non-crystalline InGaZnO₄, Ga atom (bonded to 6 O; to 5 O without the defect; 2.75 Å from the defect) at interstitial H (charge +1; as a hydroxyl; nearest metals Ga at 2.5 Å, Zn at 2.5 Å, Zn at 2.7 Å, Ga at 2.8 Å and Ga at 3.0 Å)
functional: r2SCAN
remark: such values missed their lab check; a learned potential made the glass; includes a lasting rearrangement of the glass
C_Q(⁷¹Ga): 18.6 MHz
asymmetry parameter η of the electric field gradient tensor: 0.48